Simulation summary

With EV93, we obtain for the (101) surface of AuCuIn4 (P4/mmm) (11.1 Å film) a density of states within about 0.2 eV of the Fermi level of 0.457 states/eV per atom.

Calculations on the (010) surface plane of orthorhombic BaCu2HfSe4 (I222) (11.5 Å thick layer) with HSE06 yield a calculated band gap of 2.48 eV.

Calculations on a two-dimensional (2D) nanosheet of monoclinic Hf2S3Se (Pm) (2 ML) with r2SCAN+D3(BJ) yield a calculated band gap of 1.25 eV.

Calculations on monoclinic In2S2Se (C2/c) with PBEsol yield a formation energy of -0.54 eV per atom.

Calculations on Ir_Pt (4-fold site) in tetragonal Ca2Pt3PdAl4 (P-4m2) (1-in-12 replacement) with SevenNet-0 (machine-learned potential) (remark: doubtful: it relaxed to a cell whose proportions differ from the given one's by over 8%) yield a substitution energy of 0.66 eV.

Calculations on monoclinic Cd2Hg3Se2TeS2 (Pm) with PBEsol yield a calculated band gap of 0.00 eV.

With r2SCAN, we obtain for neutral S_i in monoclinic La6As2SeS3 (C2/m) (36-atom cell, μ_i = μ_i(pure element)) a formation energy of -0.41 eV.

With PBEsol, we obtain for Sn_Sb (7-fold site) in orthorhombic RbSb (P2_12_12_1) (1-in-16 replacement) (remark: doubtful: the moment doesn't fit the electron count, so bands are partly filled on this k-mesh) a net spin moment of the cell of 0.888 μB and a largest spin moment on one atom of 0.180 μB.

Calculations on the (010) surface plane of monoclinic RbInP (C2/m) (4.2 Å thick layer) with optPBE-vdW yield an electron affinity of 1.86 eV.

With SevenNet-l3i5 (machine-learned potential), we obtain for Zr2Zn3Al2Sn (F222) a volume of 17.7 Å³ per atom.

Calculations on the (010) surface plane of monoclinic Sr2Ag2In (C2/c) (12.2 Å thick layer) with HSE06 yield a density of states within about 0.2 eV of the Fermi level of 0.613 states/eV per atom.

With r2SCAN, we obtain for Zr substituting for Ta (site 1 of 3) in TaMoC2 (P3) (1 in 9) a substitution energy of 0.56 eV.

With BLYP, we obtain for the (100) surface plane of tetragonal BaZn2AlGe (I4mm) (13.3 Å thick layer) a work function of 2.96 eV.

Calculations on monoclinic Mg2La8In (C2/m) with HSE06 yield a density of states within about 0.4 eV of the Fermi level of 0.884 states/eV per atom.

With PBEsol+U, we obtain for Sc_V in orthorhombic MgVO3 (Cmcm) (1-in-8 replacement) a net spin moment of the cell of 5.999 μB and a largest spin moment on one atom of 1.052 μB.

With r2SCAN, we obtain for the (110) surface of PdHg (P213) (11.0 Å film) a work function of 4.52 eV.